Calculated properties

Calculations on the band of the bend of OH bonded to Si (mixed with the Si-O stretch of OH bonded to Si; motion of the slab's own bonds; the lower in wavenumber of 2 such; 2 modes per cell) at the reacting site after the step Hf-O-H* + HfCl4 → Hf-O-HfCl3* + HCl (earlier: HfCl4 binds at O-H and loses Cl as HCl, then H2O replaces the grafted group's Cl with OH, releasing HCl (three times)) on (101) surface of α-cristobalite SiO2 with 4.9 Q³ silanols/nm² (1.6 nm² cell) with PBEsol (remark: not checked against measurements; the product may have lower forms) yield an infrared intensity per cell for polarization perpendicular to the surface of 45 km/mol.